| crystal | symmetry | system | method | remark | result |
|---|---|---|---|---|---|
| CoAuAl3 | P3m1 | (11-20) surface, 6.1 Å film | DFT-LDA | - | γ_surf 1.70 J m⁻² |
| PdNb2S3Se3 | - | neutral Nb vacancy (next to 4 S and 3 Se) in a sheet, calculated in a cell of 27 atoms | GGA-PBEsol | doubtful | vacuum work function 5.14 eV |
| WRuO4 (001) | P-421m | film thickness 11.3 Å | r²SCAN | - | electron affinity 5.35 eV |
| SnSi3 (11-20) | R3m | H-passivated thin film, t = 10.2 Å | HSE | - | IP 4.98 eV |
| MnSe (manganese selenide) | Fm-3m | (001) surface, film thickness 7.7 Å | DFT-LDA | doubtful | electronic DOS in a window of about ±0.2 eV centered on the Fermi energy 0.809 states/eV per atom |
| NbMoS2Se2 | P-6m2 | neutral Se-on-Mo antisite, 24-atom cell, from the pure elements | r2SCAN+rVV10 | doubtful: it includes the strain energy of another functional's geometry | formation energy 5.52 eV |
| Sc3Al2N5 | C2/m | (100) surface, 10.4 Å film | GGA-PBE | - | nearest-neighbor distance averaged over all atoms 2.038 Å; film thickness (nucleus to nucleus) 9.666 Å; shortest nearest-neighbor distance 1.859 Å |
| NaLiNb2Br12 | Pc | sheet, 1 layer | MACE-MPA-0+D3(BJ) (machine-learned potential) | - | energy of cleavage 0.30 J m⁻² |
| Hf2S3Se | P3m1 | - | r2SCAN+D3(BJ) | - | lattice parameter a 3.660 Å; cell length c 11.92 Å |
| InAlSb2 | P-4m2 | neutral Sb-on-Al antisite, under +1% of biaxial strain in the (001) plane, 32-atom cell, from the pure elements | PET-OMat-S (machine-learned potential) | - | formation energy 1.35 eV |
| Ti2VC2N | I4mm | - | revPBE | - | electronic DOS in a window of about ±0.2 eV centered on the Fermi energy 0.423 states/eV per atom |
| Ag3Sn (100) | Pmmn | film thickness 7.1 Å | r2SCAN+D3(BJ) | doubtful: it includes the strain energy of another functional's geometry | γ_surf 0.95 J m⁻² |